DFT results

PBEsol predicts that the MgS₂Se₂Zn₃ (112̄0) surface in P3m1 (7.8 Å thick film) has an ionisation energy of 6.0 eV.